Simulation summary

- I-adsorbed InP(110) (θ = 5.4 I/nm², initially adsorbate-free surface), 1.47 nm^2 surface supercell: r2SCAN+rVV10 (remark: a rebuilt layer, which a real surface needn't reach) mean net atomic charge (Bader) before modification, surface In that gains 1 added I neighbors 0.90 e, Q<sub>Bader</sub> (mean, after modification) of surface In bonded to 1 added I 0.97 e, pre-modification average In–P back-bond distance (bonds that remain unbroken) at surface In sites that bind 1 added I 2.538 Å, mean interatomic distance along intact In–P back bonds in the modified surface, for surface In binding 1 added I 2.550 Å
- F-substituted TiO<sub>2</sub>-terminated tetragonal SrTiO<sub>3</sub>(001), initially bare, with 2.5 O per nm² each swapped for 2 F, 1.21 nm^2 surface supercell: r2SCAN+rVV10 mean net atomic charge (Bader) before modification, surface Sr that gains 1 added F neighbors 1.62 e, Q<sub>Bader</sub> (mean, after modification) of surface Sr bonded to 1 added F 1.63 e, pre-modification average Sr–O back-bond distance (bonds that remain unbroken) at surface Sr sites that bind 1 added F 2.691 Å, mean interatomic distance along intact Sr–O back bonds in the modified surface, for surface Sr binding 1 added F 2.711 Å
- pristine 4H-SiC(11-20) slab after HBr adsorption at 3.7 per nm², 1.07 nm^2 surface supercell: r2SCAN+rVV10 mean net atomic charge (Bader) before modification, surface Si that gains 1 added Br neighbors 2.76 e, Q<sub>Bader</sub> (mean, after modification) of surface Si bonded to 1 added Br 2.88 e, pre-modification average Si–C back-bond distance (bonds that remain unbroken) at surface Si sites that bind 1 added Br 1.796 Å, mean interatomic distance along intact Si–C back bonds in the modified surface, for surface Si binding 1 added Br 1.850 Å
- restructured bare (0001)-oriented beta-Si<sub>3</sub>N<sub>4</sub> surface after exchanging 2.0 × 10¹⁴ N atoms/cm² for 3 Br apiece, 1.50 nm^2 surface supercell: r2SCAN+rVV10 (remark: a rebuilt layer, which a real surface needn't reach) mean net atomic charge (Bader) before modification, surface Si that gains 1 added Br neighbors 3.09 e, Q<sub>Bader</sub> (mean, after modification) of surface Si bonded to 1 added Br 3.11 e, pre-modification average Si–N back-bond distance (bonds that remain unbroken) at surface Si sites that bind 1 added Br 1.771 Å, mean interatomic distance along intact Si–N back bonds in the modified surface, for surface Si binding 1 added Br 1.732 Å
- initially adsorbate-free hexagonal La<sub>2</sub>O<sub>3</sub>(0001) bearing 1.7 adsorbed HBr per nm², 1.20 nm^2 surface supercell: r2SCAN+rVV10 mean net atomic charge (Bader) before modification, surface La that gains 1 added Br neighbors 2.09 e, Q<sub>Bader</sub> (mean, after modification) of surface La bonded to 1 added Br 2.09 e, pre-modification average La–O back-bond distance (bonds that remain unbroken) at surface La sites that bind 1 added Br 2.535 Å, mean interatomic distance along intact La–O back bonds in the modified surface, for surface La binding 1 added Br 2.571 Å
- initially bare Nb(110), after adsorbing 13.0 S per nm², 0.92 nm² cell: r2SCAN+rVV10 (remark: a rebuilt layer, which a real surface needn't reach) average Bader charge before modification on lifted surface Nb bonded to 1 added S 0.10 e, mean q<sub>Bader</sub>(Nb) after modification, lifted surface Nb bonded to 1 added S atoms 0.19 e, avg. d(Nb–Nb) of intact backbonds before modification (lifted surface Nb bound to 1 added S) 2.821 Å, average length of the intact Nb–Nb back bonds after surface modification, for a lifted surface Nb bonded to 1 added S 2.937 Å
- H/ML-MoS<sub>2</sub> at 2.9 H per nm², 1.40 nm^2 surface supercell: r2SCAN+rVV10 (remark: a rebuilt layer, which a real surface needn't reach) average Bader charge before modification on lifted surface S bonded to 1 added H -0.66 e, mean q<sub>Bader</sub>(S) after modification, lifted surface S bonded to 1 added H atoms 0.09 e
- α-quartz SiO2(0001) with 9.7 F per nm², after adsorbing 4.2 HF per nm², 1.44 nm² cell: r2SCAN+rVV10 (remark: a rebuilt layer, which a real surface needn't reach) mean net atomic charge (Bader) before modification, surface Si that gains 1 added F neighbors 3.37 e, Q<sub>Bader</sub> (mean, after modification) of surface Si bonded to 1 added F 3.38 e, pre-modification average Si–O back-bond distance (bonds that remain unbroken) at surface Si sites that bind 1 added F 1.612 Å, mean interatomic distance along intact Si–O back bonds in the modified surface, for surface Si binding 1 added F 1.603 Å
- N-adsorbed Ge(100) (θ = 6.3 N/nm², clean starting surface: p(2×2), buckled dimers), 1.28 nm^2 surface supercell: r2SCAN+rVV10 (remark: a rebuilt layer, which a real surface needn't reach) mean net atomic charge (Bader) before modification, surface Ge that gains 1 added N neighbors -0.02 e, Q<sub>Bader</sub> (mean, after modification) of surface Ge bonded to 1 added N 0.53 e, d<sub>bb</sub>(Ge–Ge), mean over intact back bonds, before modification, surface Ge bonded to 1 added N 2.477 Å, mean bond distance from surface Ge carrying 1 added N to its back-bonded Ge neighbors, intact bonds, after modification 2.480 Å
- NbN(100) from a bare start, with 2.6 N per nm² substituted, each by 3 Cl, 0.78 nm^2 surface supercell: r2SCAN+rVV10 mean net atomic charge (Bader) before modification, surface Nb that gains 1 added Cl neighbors 1.81 e, Q<sub>Bader</sub> (mean, after modification) of surface Nb bonded to 1 added Cl 1.76 e, pre-modification average Nb–N back-bond distance (bonds that remain unbroken) at surface Nb sites that bind 1 added Cl 2.183 Å, mean interatomic distance along intact Nb–N back bonds in the modified surface, for surface Nb binding 1 added Cl 2.185 Å